Simulation summary

At the LAK on r2SCAN geometries level, a Zn atom (bonded to 4 O at 1.86 to 2.39 Å) in amorphous InGaZnO4 of low density (5.24 g/cm³) (defect-free, quenched sample 1) (remark: such values missed their lab check; a learned potential made the glass) shows a ⁶⁷Zn NMR quadrupolar coupling parameter C_Q of 41.5 MHz.